DFT results

crystal  space group  system  theory  remark  result
Cr2MoAg12  I4/m  -  PBEsol  -  average DOS within approximately ±0.4 eV of the Fermi level 0.576 states/eV per atom; near-EF spin polarization 35.33 %; maximum spin magnetic moment on a single atom 3.639 μB
Na2LiFeH6  P-3m1  spins up-up-down  PBEsol  -  mean nearest-neighbor separation 1.783 Å
ScPt2Cd intermetallic  P4/mmm  under 5 GPa  TM  -  atomic volume 16.6 Å³/atom
ScPt6Cd intermetallic  P4/mmm  -  HSE06  -  calculated energy gap 0.00 eV
magnesium mercury zinc sulfide (Mg3HgZn2S6)  P1  ordered P1 structure with 47% unlike-atom pairs  r2SCAN  doubtful: it includes the strain energy of another functional's geometry  energy relative to the Cm ordering with 33% unlike pairs -0.474 meV per atom
Hf2MnCo3 intermetallic  R-3m  -1% equibiaxial strain in (0001)  PBEsol  doubtful  MAE (positive for easy axis) -0.241 meV per atom; magnetocrystalline anisotropy energy density (positive for an easy axis) -2.963 MJ/m³
sodium copper lanthanum phosphide (NaCu2LaP2)  P-3m1  -  TM  doubtful: it includes the strain energy of another functional's geometry  formation energy from the elements -0.69 eV/atom
In3Ga2P2As3  R3m  -  PET-OMat-S (machine-learned potential)  -  elastic modulus C44 27.08 GPa; Poisson's ratio (Hill) 0.271; empirically estimated Vickers hardness 4.511 GPa; vL (polycrystal) 4.399 km s⁻¹; isotropic aggregate VS 2.467 km s⁻¹; Debye temperature ΘD from the average sound velocity 275.7 K
RhCo2Ru2Al5  P4/mmm  -  PBEsol  without LO-TO splitting  highest Γ-point phonon frequency 409 1/cm
AgCu2SbTe4  I-42m  -  r2SCAN  -  cell length a 6.220 Å; c-axis lattice parameter 12.22 Å; density ρ 6.091 g/cm³; mean nearest-neighbor separation 2.625 Å
AsSe  P21/c  +2% uniaxial strain along [010]  r2SCAN+D3(BJ)  -  electron effective mass m* 0.61 mₑ
Ni2CuAl4 intermetallic  R-3m  -  MACE-MPA-0 (machine-learned potential)  -  formation energy from the elements -0.49 eV/atom